Cd2 Cu1 Ga1 Te4 in I-42m
functional: HSEsol
calculated band gap: 1.3 eV

Al1 Fe6 Ga2 in P-3m1
functional: r2SCAN
bulk elastic modulus: 145 GPa

ZnTe (zinc telluride) in F-43m
functional: HSE06, on the structure from LAK
ε∞ (HSE06): 7.40
observed: electronic permittivity 7.28 (300 K)

Ge1 O5 Sr1 Zr1 in C2/c
functional: r2SCAN
r2SCAN-BTE κl ∥ a at room temperature: 2.57 W m-1 K-1
BTE-calculated b-direction phonon thermal conductivity κph at room temperature in r2SCAN: 1.94 W m-1 K-1
c-axis phonon thermal conductivity κph at room temperature (Boltzmann transport equation, r²SCAN meta-GGA): 2.25 W m-1 K-1
κ-weighted median phonon MFP (r2SCAN, BTE, 300 K): 4.1 nm
isotropic average of the lattice thermal conductivity tensor at room temperature without isotopic disorder (phonon Boltzmann equation, r2SCAN meta-GGA): 2.38 W m-1 K-1
r2SCAN BTE 4ph share of heat-carrying phonon scattering at room temperature: 13.6 %